Compound	Space group	measured	Functional	Result
triclinic Fe3Co	P-1	-	r2SCAN	C44 97.2 GPa; C55 99.6 GPa; C66 117 GPa; C14 7.7 GPa; C15 25.1 GPa; C16 -3.1 GPa
rhombohedral SrHfO3	R-3	SrHfO3 (Pnma): formation enthalpy = -426.26 kcal/mol (298 K)	r2SCAN	ΔH_f -3.57 eV/atom
BaPtSi	P21/c	-	r2SCAN	electric field gradient V_zz at Ba -6.08 ×10²¹ V/m²; EFG asymmetry (Ba) 0.80; absolute value of the nuclear quadrupole coupling constant of barium 34.7 MHz; frequency of the uppermost Ba NQR line 19.1 MHz; electric field gradient V_zz at Si -3.53 ×10²¹ V/m²; EFG asymmetry (Si) 0.73
triclinic Na7U5Si4O24	P-1	-	r²SCAN+U shifted to the HSE06 gap	calculated offset of the absorption onset above the band gap 1.67 eV; direct absorption edge (α = 10 μm⁻¹) 5.04 eV; optical absorption coefficient for vertical transitions at a wavelength of 589 nm 0.00 per μm; maximum theoretical PV efficiency for a 0.5-micrometer-thick absorber (direct absorption only) 2.9 %
C6H3O3NI2	P-1	-	r²SCAN+rVV10	C44 9.6 GPa; C55 5.2 GPa; C66 17.7 GPa; C14 0.4 GPa; C15 -1.3 GPa; C16 -5.8 GPa
orthorhombic AuSb2As	Pmm2	-	r2SCAN	Im ε_inter at ħω = 3 eV 10; Im ε_inter at ħω = 5 eV 4.0
tetragonal NbPt3Al2	P4/mmm	-	r2SCAN	Im ε_inter at ħω = 0.5 eV 43; Im ε_inter at ħω = 0.75 eV 45; Im ε_inter at ħω = 1 eV 37; Im ε_inter at ħω = 1.25 eV 30; Im ε_inter at ħω = 1.5 eV 24; Im ε_inter at ħω = 2 eV 16
Na2CoAuH6	P-3m1	-	r2SCAN	absolute value of the nuclear quadrupole coupling constant of cobalt 38.8 MHz; frequency of the uppermost Co NQR line 8.32 MHz; electric field gradient V_zz at H 0.97 ×10²¹ V/m²; EFG asymmetry (H) 0.07; absolute value of the nuclear quadrupole coupling constant of hydrogen 0.067 MHz; frequency of the uppermost H NQR line 0.051 MHz